- 1T-stannic sulfide, freestanding sheet, 2-layer slab: DFT (LDA) valence band maximum below the vacuum level 6.84 eV [experiment: SnS2 (P-3m1): ionisation energy = 6.44 eV (single crystal, 300 K, slight surface contamination, possible band bending, XPS)]